Calculated properties

| formula | theory | remark | result |
|---|---|---|---|
| the reaction RuH2(PF3)4* + H* → RuH(PF3)4* + H2* on Al-terminated RuAl(100) | harmonic transition-state theory on optB88-vdW//rev-vdW-DF2 | the same calculation in rev-vdW-DF2 missed its lab check on barriers | lg(kf/s⁻¹) at 200 °C, site-normalised, unit coverages 11.9; lg(kf/s⁻¹) at 300 °C, site-normalised, unit coverages 12.0; lg(kf/s⁻¹) at 400 °C, site-normalised, unit coverages 12.0; log10 of the backward rate constant in site⁻¹ s⁻¹ at 300 °C and unit coverages 1.8 |
| the reaction CH2CHCH* → CH2CHC* + H* on Rh(111) | harmonic transition-state theory on RPBE//rev-vdW-DF2 | - | log₁₀ of the forward rate constant kf (s⁻¹) at 200 °C 10.1; log₁₀ of the forward rate constant kf (s⁻¹) at 300 °C 10.6; log₁₀ of the forward rate constant kf (s⁻¹) at 400 °C 11.0; log10 of the backward rate constant in site⁻¹ s⁻¹ at 300 °C and unit coverages 8.4 |
| the reaction Mo(PF3)4* → Mo(PF3)3* + PF3* on Si-terminated hexagonal MoSi2(10-11) | harmonic transition-state theory on rev-vdW-DF2 | this method missed its lab check on barriers | log₁₀ of the forward rate constant kf (s⁻¹) at 200 °C 7.0; log₁₀ of the forward rate constant kf (s⁻¹) at 300 °C 8.0; log₁₀ of the forward rate constant kf (s⁻¹) at 400 °C 8.7; log10 of the backward rate constant in site⁻¹ s⁻¹ at 300 °C and unit coverages -5.9 |
| decomposition of adsorbed COOH to adsorbed CO and adsorbed OH on the Co(0001) surface | harmonic transition-state theory on RPBE//rev-vdW-DF2 | the saddle is mainly another motion than the bond's breaking | log₁₀ of the forward rate constant kf (s⁻¹) at 200 °C 10.3; log₁₀ of the forward rate constant kf (s⁻¹) at 300 °C 10.8; log₁₀ of the forward rate constant kf (s⁻¹) at 400 °C 11.2; log10 of the backward rate constant in site⁻¹ s⁻¹ at 300 °C and unit coverages 1.6 |
| the reaction HCOOH* → CHOH* + O* on Mo(111) | harmonic transition-state theory on RPBE//rev-vdW-DF2 | - | log₁₀ of the forward rate constant kf (s⁻¹) at 200 °C 5.9; log₁₀ of the forward rate constant kf (s⁻¹) at 300 °C 7.2; log₁₀ of the forward rate constant kf (s⁻¹) at 400 °C 8.0; log10 of the backward rate constant in site⁻¹ s⁻¹ at 300 °C and unit coverages 4.4; reactive sticking coefficient at 300 °C (log10) -2.2 |
| HI(ads) + O(ads) → OH(ads) + I(ads) on Al/Rh-terminated RhAl(110) | harmonic transition-state theory on rev-vdW-DF2 | this method missed its lab check on barriers | lg(kf/s⁻¹) at 200 °C, site-normalised, unit coverages 13.0; lg(kf/s⁻¹) at 300 °C, site-normalised, unit coverages 12.9; lg(kf/s⁻¹) at 400 °C, site-normalised, unit coverages 12.9; log10 of the backward rate constant in site⁻¹ s⁻¹ at 300 °C and unit coverages 1.3 |
| Ru(c-CH2CHCHCHCHCH)* → Ru* + c-CH2CHCHCHCHCH* on Ru(0001) | harmonic transition-state theory on r2SCAN+rVV10//rev-vdW-DF2 | the same calculation in rev-vdW-DF2 missed its lab check on barriers; the path may rise further; only an estimate, as no saddle converged | log₁₀ of the forward rate constant kf (s⁻¹) at 200 °C 3.9; log₁₀ of the forward rate constant kf (s⁻¹) at 300 °C 5.4; log₁₀ of the forward rate constant kf (s⁻¹) at 400 °C 6.4; log10 of the backward rate constant in site⁻¹ s⁻¹ at 300 °C and unit coverages 0.9 |
| bond-breaking step that turns adsorbed CH2OH into adsorbed HCHO plus hydrogen adatom on Ni/Si-terminated NiSi(111) | harmonic transition-state theory on r2SCAN+rVV10//rev-vdW-DF2 | the same calculation in rev-vdW-DF2 missed its lab check on barriers | log₁₀ of the forward rate constant kf (s⁻¹) at 200 °C 11.0; log₁₀ of the forward rate constant kf (s⁻¹) at 300 °C 11.3; log₁₀ of the forward rate constant kf (s⁻¹) at 400 °C 11.5; log10 of the backward rate constant in site⁻¹ s⁻¹ at 300 °C and unit coverages 0.6 |
| the reaction TaH(Cp)* → TaH* + (Cp)* on Si-terminated TaSi2(10-12) | harmonic transition-state theory on RPBE//rev-vdW-DF2 | - | log₁₀ of the forward rate constant kf (s⁻¹) at 200 °C -18.4; log₁₀ of the forward rate constant kf (s⁻¹) at 300 °C -12.9; log₁₀ of the forward rate constant kf (s⁻¹) at 400 °C -9.0 |
| decomposition of adsorbed W(CH3)5 to adsorbed W(CH3)4 and adsorbed CH3 on the W(110) surface | harmonic transition-state theory on r2SCAN+rVV10//rev-vdW-DF2 | the same calculation in rev-vdW-DF2 missed its lab check on barriers; no saddle, as the path falls straight to the products | log₁₀ of the forward rate constant kf (s⁻¹) at 200 °C 12.6; log₁₀ of the forward rate constant kf (s⁻¹) at 300 °C 12.6; log₁₀ of the forward rate constant kf (s⁻¹) at 400 °C 12.7; log10 of the backward rate constant in site⁻¹ s⁻¹ at 300 °C and unit coverages 4.3 |
| *HCN → *CH + *N on Mo5Si3(110) (Si-terminated) | harmonic transition-state theory on r2SCAN+rVV10//rev-vdW-DF2 | the same calculation in rev-vdW-DF2 missed its lab check on barriers | log₁₀ of the forward rate constant kf (s⁻¹) at 200 °C 4.0; log₁₀ of the forward rate constant kf (s⁻¹) at 300 °C 5.5; log₁₀ of the forward rate constant kf (s⁻¹) at 400 °C 6.7; log10 of the backward rate constant in site⁻¹ s⁻¹ at 300 °C and unit coverages -1.9; reactive sticking coefficient at 300 °C (log10) 0.0 |
| decomposition of surface-bound CH3NCH(O)O to surface-bound CH3NCHO and oxygen adatom on Cu(111) | harmonic transition-state theory on optB88-vdW//rev-vdW-DF2 | the same calculation in rev-vdW-DF2 missed its lab check on barriers | log₁₀ of the forward rate constant kf (s⁻¹) at 200 °C 11.3; log₁₀ of the forward rate constant kf (s⁻¹) at 300 °C 11.6; log₁₀ of the forward rate constant kf (s⁻¹) at 400 °C 11.8; log10 of the backward rate constant in site⁻¹ s⁻¹ at 300 °C and unit coverages 0.6 |